LDA gives LaPtSn [P-6m2, hexagonal] a density of states within about 0.2 eV of the Fermi level of 0.498 states/eV per atom and a mean Fermi velocity of 4.467 10⁵ m/s.
HSE03+SOC gives Zr3Au2Ga [P4/mmm, tetragonal] a density of states within about 0.2 eV of the Fermi level of 0.693 states/eV per atom.
r2SCAN+SOC gives Nb3Zn2 [I4/mmm] (on the lattice of Nb3Au2) a density of states within about 0.2 eV of the Fermi level of 0.731 states/eV per atom.
GGA-PBEsol predicts that LuLaC2 [R-3m, rhombohedral] (at the lattice parameters of LuLaO2) has a density of states within about 0.2 eV of the Fermi level of 1.209 states/eV per atom, a Drude plasma energy (mean over directions) of 4.727 eV, a Drude plasma energy (in the basal plane) of 4.681 eV, a Drude plasma energy (along c) of 4.818 eV, a resistivity times mean free path, ρλ (mean over directions) of 8.112 10⁻¹⁶ Ω m² and a resistivity times mean free path, ρλ (in the basal plane) of 8.616 10⁻¹⁶ Ω m².
r2SCAN+rVV10 gives CrB4 [Immm, orthorhombic] ((001) in-plane biaxial strain of -0.8%) a density of states within about 0.2 eV of the Fermi level of 0.087 states/eV per atom, an energy relative to the unstrained cell of 2.015 meV/atom and a mean in-plane stress, positive in tension of -5.598 GPa.
r²SCAN gives CoPdNi4 [P3m1, trigonal] (+2.4% strain along the [11-20] axis, no transverse cell relaxation) a density of states within about 0.2 eV of the Fermi level of 1.166 states/eV per atom, a spin polarisation near the Fermi level of -73.23 %, a largest spin moment on one atom of 2.039 μB, an energy relative to the unstrained cell of 6.865 meV/atom and a uniaxial stress, positive in tension of 7.673 GPa.
GGA-PBEsol predicts that ZrGa2In [P4/mmm, tetragonal] has a density of states within about 0.2 eV of the Fermi level of 0.469 states/eV per atom, a Drude plasma energy (mean over directions) of 6.741 eV, a Drude plasma energy (in the basal plane) of 6.824 eV, a Drude plasma energy (along c) of 6.572 eV, a resistivity times mean free path, ρλ (mean over directions) of 10.01 10⁻¹⁶ Ω m² and a resistivity times mean free path, ρλ (in the basal plane) of 9.668 10⁻¹⁶ Ω m².
GGA-PBEsol predicts that Hf2ZrTiN2 [Amm2, orthorhombic] has a density of states within about 0.2 eV of the Fermi level of 0.445 states/eV per atom, a Drude plasma energy (mean over directions) of 3.817 eV and a resistivity times mean free path, ρλ (mean over directions) of 14.83 10⁻¹⁶ Ω m².
BLYP gives Nb3CN2 [Cm, monoclinic] a density of states within about 0.2 eV of the Fermi level of 0.499 states/eV per atom.
GGA-PBEsol gives Zr2Ir [I4/mcm, tetragonal] (+3% [100]/[001] shear strain) a density of states within about 0.2 eV of the Fermi level of 1.198 states/eV per atom, an energy relative to the unstrained cell of 1.863 meV/atom and a shear stress of 1.021 GPa.
HSE06 predicts that TiTaInC [P63mc, hexagonal] (at the lattice parameters of TiVInC) has a density of states within about 0.2 eV of the Fermi level of 0.248 states/eV per atom.
r2SCAN+SOC predicts that Ti3ZnAl2 [Cmmm, orthorhombic] has a density of states within about 0.2 eV of the Fermi level of 0.859 states/eV per atom.
HSE06 predicts that BaBiAs [P21/m] (remark: doubtful) has a density of states within about 0.2 eV of the Fermi level of 0.284 states/eV per atom.
rVV10 gives ZrPt2Se4Te2 [P3m1, trigonal] a density of states within about 0.2 eV of the Fermi level of 0.256 states/eV per atom, a shear modulus (Hill average) of 25.96 GPa, a Young's modulus (Hill average) of 65.24 GPa, an elastic constant C11 of 121.7 GPa, an elastic constant C12 of 36.74 GPa and an elastic constant C13 of 24.97 GPa.
PBEsol+SOC gives LaPt2Al2 [P4/mmm] a density of states within about 0.2 eV of the Fermi level of 0.600 states/eV per atom.
HSE06 predicts that Zr4CN [I-4m2, tetragonal] (at the lattice parameters of Ti4CN) has a density of states within about 0.2 eV of the Fermi level of 0.344 states/eV per atom.